First-principles data

matlockite-type BaHCl by DFT (r2SCAN) -> lattice thermal conductivity along the a axis at 300 K from the Boltzmann transport equation with r2SCAN 4.12 W/m·K, lattice contribution to the thermal conductivity along b at 300 K (Boltzmann transport, r2SCAN meta-GGA) 4.12 W/m·K, lattice thermal conductivity κL in the c direction at 300 K from the phonon BTE with the r2SCAN functional 2.52 W/m·K, cutoff MFP giving half of the total lattice thermal conductivity at 300 K by the BTE with the r2SCAN meta-GGA 16.3 nm, average lattice thermal conductivity κL at 300 K without isotope scattering (Boltzmann transport equation, r2SCAN) 3.62 W/m·K, Γ_4ph/Γ_total of heat-carrying phonons at 300 K (r2SCAN, BTE) 10.6 %